Simulation summary

Q: What does r²SCAN give for chlorine trapped by the nitrogen vacancy in N1 Ta2 (P-31m) (minimum-energy V_N site, Cl neighbors: 6 Ta)?
A: The d_min(Cl-Ta) is 2.35 Å and the Cl–vacancy distance (vacancy on the nearest ideal N site) is 0.00 Å.